DFT results

Pd9Sb2Te (space group P4/mmm) / r2SCAN / calculated band gap with spin-orbit coupling 0.00 eV
K2CdSb2 (space group C2/m) / HSE06 / calculated band gap with spin-orbit coupling 0.00 eV